First-principles data

ZrTi4Ir in C2/m
functional: r²SCAN
lattice parameter along the a axis: 9.810 Å
b: 4.523 Å
lattice parameter c: 5.583 Å
theoretical density: 7.612 g cm⁻³
⟨dNN⟩: 2.660 Å
β angle of the conventional unit cell: 123.2 degrees

SrPd4In in F-43m, K substituting for Sr, 25% K
functional: r²SCAN
lattice parameter along the a axis: 7.667 Å
average distance from the impurity site to the 16 nearest atoms: 3.202 Å
relative variation of the volume per atom: -0.229 %

BaPtBiO6 in P312, trigonal, nitrogen atom occupying an oxygen lattice site, 1/18 substitution
functional: r²SCAN
lattice parameter along the a axis: 5.473 Å
lattice parameter c: 5.763 Å
average distance from the impurity site to the 2 nearest atoms: 2.058 Å
relative variation of the volume per atom: 0.427 %

CsCl-type cobalt monosilicide in Pm-3m, cubic, rhenium atom occupying a cobalt lattice site, 1/16 substitution
functional: r²SCAN
lattice parameter along the a axis: 2.779 Å
average distance from the impurity site to the 8 nearest atoms: 2.459 Å
relative variation of the volume per atom: 1.800 %

cubic scandium nitride, vanadium atom occupying a scandium lattice site, 1/16 substitution
functional: r²SCAN
lattice parameter along the a axis: 4.485 Å
average distance from the impurity site to the 6 nearest atoms: 2.185 Å
relative variation of the volume per atom: -1.640 %

In2GaBAs4 in Pm, monoclinic, nitrogen atom occupying an arsenic lattice site (site 7 of 8), 1/16 substitution
functional: r²SCAN
lattice parameter along the a axis: 6.910 Å
b: 3.932 Å
lattice parameter c: 13.17 Å
average distance from the impurity site to the 4 nearest atoms: 2.194 Å
relative variation of the volume per atom: -3.924 %

Zn8SSe7 in Cm, monoclinic
functional: r²SCAN
lattice parameter along the a axis: 13.06 Å
b: 7.950 Å
lattice parameter c: 6.885 Å

InGa3Se4 in Imm2, Sb substituting for Se (site 3 of 4), 1 in 16
functional: r2SCAN+D3(BJ)
lattice parameter along the a axis: 3.860 Å
b: 32.17 Å
lattice parameter c: 6.655 Å
average distance from the impurity site to the 3 nearest atoms: 2.639 Å
relative variation of the volume per atom: 0.578 %

Ga4Al3N7 in Cm, Mn substituting for Al (site 2 of 3), 16.7% Mn
functional: HSE
lattice parameter along the a axis: 13.56 Å
b: 3.172 Å
lattice parameter c: 7.702 Å
average distance from the impurity site to the 4 nearest atoms: 1.966 Å
relative variation of the volume per atom: 0.953 %

Sc4RhNi2 in R-3m, rhombohedral
functional: r²SCAN
lattice parameter along the a axis: 4.450 Å
lattice parameter c: 21.79 Å

RuIr6Ga in P4/mmm
functional: r²SCAN
lattice parameter along the a axis: 3.832 Å
lattice parameter c: 7.688 Å

RhCo5Al6 in P4/mmm, tetragonal, zinc atom occupying an aluminum lattice site (site 1 of 3), 1/24 substitution
functional: r²SCAN
lattice parameter along the a axis: 2.854 Å
lattice parameter c: 17.09 Å
average distance from the impurity site to the 8 nearest atoms: 2.472 Å
relative variation of the volume per atom: 0.013 %